Calculated properties

With r2SCAN, we obtain for Pca2₁ HfO$_2$ with 6.25% Al on cation sites, compensated by vacancies on 1.56% of O sites ((111) film at +1% biaxial strain, one quasi-random Hf30Al2O63 cell, lowest unconstrained path found for polarization reversal in 32 formula units) (remark: not checked against measurements) a switching barrier of 42.4 meV per formula unit.